First-principles data

Crystal	Symmetry	Functional	Remark	Result
F6PmRb3	P21/c	r2SCAN	-	ΔHf -3.51 eV atom⁻¹
Br8Mn2Rb3	R-3m	r2SCAN+U+rVV10	-	average net Bader charge per Rb atom 0.87 e; average net Bader charge per Mn atom 1.33 e; average net Bader charge per Br atom -0.66 e
HfO6RuSr2	Fm-3m	HSE06	-	calculated band gap 0.87 eV
spinel Cr2HgSe4	-	r2SCAN	-	Fermi-level density of states g(EF) in the presence of SOC 0.00 per eV per atom
Cr5Sb4	I4/m	r2SCAN	-	net magnetization 0.00 Bohr magnetons per atom
CsNaRbSb	P-3m1	r2SCAN+rVV10	-	minimum Na–Sb interatomic distance 3.30 Å; minimum Rb–Na interatomic distance 3.77 Å; minimum Cs–Sb interatomic distance 3.89 Å
In3Sr	Cmcm	r2SCAN	-	ρλ product along the least favorable axis 26.9 ×10⁻¹⁶ Ω m²
CuIn4SnS8	R3m	r2SCAN	-	number of 3d electrons per copper atom in filled states 9.7; occupied Cu 3d band center relative to the Fermi level -2.31 eV; number of 5s electrons per indium atom in filled states 0.9; occupied In 5s band center relative to the Fermi level -7.62 eV; number of 5p electrons per indium atom in filled states 1.5; number of 5s electrons per tin atom in filled states 1.5
Au2Cl3	Fdd2	r2SCAN+rVV10	-	abs(m_spin) on Au (SOC) 0.22 μB
C5Y3	P4/mmm	r2SCAN	-	optical reflectivity R at 450 nm 25 %; optical reflectivity R at 550 nm 43 %; optical reflectivity R at 633 nm 47 %; optical reflectivity R at 650 nm 48 %
AuBr8Tl5	I-4	r2SCAN+rVV10	-	number of 6s electrons per thallium atom in filled states 1.9; centroid of the occupied Tl 6s PDOS (E_VBM = 0) -3.76 eV; number of 6p electrons per thallium atom in filled states 0.9; number of 5d electrons per gold atom in filled states 9.2; centroid of the occupied Au 5d PDOS (E_VBM = 0) -4.83 eV; number of 4p electrons per bromine atom in filled states 5.3
InPdPtSc	F-43m	r2SCAN	-	optical reflectivity R at 450 nm 35 %; optical reflectivity R at 550 nm 35 %; optical reflectivity R at 633 nm 60 %; optical reflectivity R at 650 nm 63 %
Ag3Zn4	P63/m	r2SCAN	-	CIELAB lightness L* 86; a* value 11; b* coordinate in CIELAB colour space 6; C* 13
V6MnRu	Amm2	r2SCAN	-	mean combined spin moment of each Mn atom and the polarization it induces 1.2 μB
PdSb4Si2Ti8	I-42m	r2SCAN	-	number of 3d electrons per titanium atom in filled states 3.0; occupied Ti 3d band center relative to the Fermi level -1.60 eV; number of 4d electrons per palladium atom in filled states 9.4; occupied Pd 4d band center relative to the Fermi level -3.42 eV; number of 3p electrons per silicon atom in filled states 3.1; occupied Si 3p band center relative to the Fermi level -3.71 eV
H4TiV	P4/mmm	r2SCAN	-	small-sphere absorption in water over the 400–700 nm range 20 μm²/μm³; small-sphere absorption in water over the 700–1350 nm range 5.4 μm²/μm³
MoRb2Se3	C2/m	r2SCAN+rVV10	-	mean Rb Bader volume 29.7 Å^3; mean Mo Bader volume 17.9 Å^3; mean Se Bader volume 42.2 Å^3
CaRh2Al9	I41/amd	r2SCAN	-	unscreened plasma energy of the conduction electrons 2.77 eV; minimum Drude plasma frequency over polarization directions 2.24 eV; lowest plasmon frequency 16.41 eV; localised surface plasmon Q factor (−ε1/ε2) for 633 nm light 0.08; αs (opaque sample) 38 %; daylight transmittance of a 10 nm film 17 %
Ce2FePt3Si4	P-4m2	r2SCAN	-	calculated band gap 0.00 eV
Ru2Sn2Zn3	Pnma	r2SCAN	metallic, and in good metals electrons carry most of the heat	ratio of bulk to shear moduli (K/G) 1.93; longitudinal speed of sound 4.95 km/s; S-wave velocity VS 2.74 km/s; Debye-averaged speed of sound 3.05 km/s; Debye temperature (ΘD) 356 K; κph,min 0.89 W/m-K
CuLi7Si2	Pnma	HSE06	-	calculated band gap 0.00 eV
AgInMn2Se4	I-42m	r2SCAN+rVV10	-	ΔHf -0.70 eV atom⁻¹
CoGe2Sc	Pbam	r2SCAN	-	DOS(EF) 0.37 per eV per atom
Ag4GaSr	Cmmm	r2SCAN	-	C44 23.5 GPa; C55 30.2 GPa; C66 22.5 GPa